Computed values

## Ac<sub>3</sub>S<sub>4</sub> [#220]
r2SCAN+rVV10 results
density: 7.34 g/cm³
energy above competing phases: 22 meV/atom
cohesive energy: 5.85 eV/atom
states at Fermi level: 0.91 per eV per atom

## GaNiMg<sub>2</sub> [#216], (111) facet, no spin
r²SCAN results
remark: perhaps lowered by a distortion
surface energy: 0.76 J/m2

## CdZn<sub>3</sub>C<sub>4</sub>N<sub>8</sub> [#21]
r2SCAN+rVV10 results
density: 3.57 g/cm³
energy above competing phases: 26 meV/atom
cohesive energy: 4.83 eV/atom

## Co<sub>2</sub>VTaSi<sub>2</sub> [#31]
r²SCAN results
formation energy: -0.60 eV/atom